DFT results

| Compound | Symmetry | System | Theory | Result |
|---|---|---|---|---|
| lead(II) iodide | - | 2D sheet | DFT-PBEsol | unit-cell parameter a 4.540 Å; ⟨d_NN⟩ 3.216 Å; vertical height h between the lowest and highest atoms 3.726 Å |
| SrAl₂ZrO₆ | P4/mmm, no. 123 | - | DFT-PBEsol | unit-cell parameter a 3.685 Å; lattice constant c 7.396 Å; volumetric mass density 5.437 g/cc; ⟨d_NN⟩ 1.982 Å |